DFT results

Compound & Space group & Case & Method & Remark & Cell volume per atom [Å³/atom] \\
\hline
orthorhombic GeSi5 & #44 & +3% [001] uniaxial strain & revPBE & - & 22 \\
orthorhombic ordered Ge0.375Si0.625 & #35 & -1.6% [010] uniaxial strain & r²SCAN & - & 21 \\
Ge3Si13 & Pm & -1.5% biaxial strain in the (001) plane & Tersoff (force field) & - & 20 \\
trigonal ScAl4BN6 & #156 & at 3 GPa & SevenNet-l3i5 (machine-learned potential) & - & 10 \\
rhombohedral AlB5N6 & #146 & at 2 GPa & PBEsol & - & 7 \\
orthorhombic Hf2VCN2 & #71 & -2.4% isotropic strain within the (001) plane & PET-MAD-S 1.6 (machine-learned potential) & - & 11 \\
orthorhombic NaGaBr4 & #63 & - & PBE+D3(BJ) & - & 33 \\
trigonal Ti3Cr3C2N4 & #156 & - & LDA & - & 9 \\
hexagonal TiMoN2 & #174 & +1% [11-20] uniaxial strain & PBE & - & 11 \\
orthorhombic HfZr2CN2 & #44 & - & PET-OMat-S (machine-learned potential) & - & 12 \\
B3 AlP & - & +3% isotropic strain within the (111) plane & PET-OMat-S (machine-learned potential) & - & 22 \\
AgFeMnO4 & Imma & - & PBE & not the ground state & 12 \\